compound & space group & system & method & substitution energy E$_{sub}$ [eV] \\
\hline
rhombohedral Ti$_4$C$_3$ & R$\bar{3}$m & point defect Cd$_{\mathrm{Ti}}$ (site 2 of 2), 1/16 substitution & PBEsol & 2.96 \\